Computed values

HSE06+SOC run on interface of MgSe0.75S0.25 with Zn0.125Mg0.875S0.3125Se0.6875 on InP(001) finished: electron barrier from the first layer into the second = -0.086 eV, hole barrier from the first layer into the second = -0.132 eV, computed first layer's gap = 3.623 eV, computed second layer's gap = 3.406 eV
r2SCAN with HSE06 band edges run on OsO2 on β-Ga2O3(100) (remark: this method failed its lab check) finished: electron barrier = 2.70 eV, hole barrier = 1.49 eV
r2SCAN+rVV10 run on Pd(001) on orthorhombic perovskite-type LaGaO3(120) (remark: this method failed a lab check: a work of adhesion's change between two substrates) finished: work of separation = 1.37 J/m², work of adhesion (at most twice the metal's surface energy) = 1.37 J/m², contact angle = 110 degrees
r2SCAN+rVV10 run on cubic YZn(100)/tetragonal Sr4As2O(001) interface (remark: this method failed a lab check: work of separation) finished: work of separation = 1.17 J/m²